Within r2SCAN, a copper-for-lithium substitution in cubic LiPd2 (Fd-3m) (substitution level 1/8) is found to have a lattice constant a of 7.323 Å, a mean distance from the doped site to its 16 nearest neighbours of 3.051 Å and a change in volume per atom of -0.756 %.
Within r2SCAN, a tellurium-for-iodine substitution (next to 5 Na and 1 Tl) in orthorhombic Na3TlI4 (Cmmm) (doped with 12.5% tellurium) is found to have a lattice constant a of 9.401 Å, a lattice constant b of 13.15 Å, a lattice constant c of 4.646 Å, a mean distance from the doped site to its 6 nearest neighbours of 3.248 Å and a change in volume per atom of -1.567 %.
Within r2SCAN, a sulfur-for-selenium substitution (next to 2 Al) in monoclinic LaAlSe3 (C2/m) (substitution level 1/18) is found to have a lattice constant a of 12.73 Å, a lattice constant b of 9.214 Å, a lattice constant c of 4.507 Å, a mean distance from the doped site to its 2 nearest neighbours of 2.303 Å and a change in volume per atom of -0.765 %.
tetragonal NbNi2Al (P4/mmm) was studied in r2SCAN, where its lattice constant a equals 2.771 Å, its lattice constant c equals 6.695 Å, its density equals 7.668 g/cm³, its mean distance to the nearest neighbour equals 2.513 Å and its shortest distance between two atoms equals 2.444 Å.